formula  system  theory  remark  desorption energy [eV]
otherwise clean GaSb(110) surface  reaction Ga(CH3)2* → GaCH3* + CH3(g) (desorption of a radical) at a surface Sb atom, cell cross-section 1.58 nm² parallel to the surface  r2SCAN+rVV10  not checked against measurements; includes a rearrangement of the surface  2.43
H-covered diamond(110)  reaction H* → H(g) (desorption of a radical) at a surface C atom, 1.07 nm² cell  ωB97M-V//r2SCAN+rVV10  not checked against measurements  4.49
otherwise clean GaAs(110) surface  reaction Cl* → Cl(g) (desorption of a radical) at a surface Ga atom, an adjacent As free of adsorbates, cell area 1.35 nm²  RPBE//r2SCAN+rVV10  not checked against measurements  2.29
otherwise clean InSb(110)  reaction H* → H(g) (desorption of a radical) at a surface In atom, a neighbouring Sb bears nothing, 1.80 nm² cell  rev-vdW-DF2//r2SCAN+rVV10  not checked against measurements  1.58